Calculated properties

r²SCAN predicts that the recoil ejection of N from the surface of clean Mo(100) surface after addition of 2.5 N/nm² (kick along the outward normal to the N atom, which has 5 N-Mo bonds to the surface and is outermost, 0.79 nm² cell at 0 K) has a mean d_N-Mo to the surface prior to the kick of 2.18 Å, a net Bader charge of the kicked nitrogen atom prior to recoil of -1.32 e and a pre-recoil average Bader net charge of the molybdenum atoms bonded to it of 0.31 e.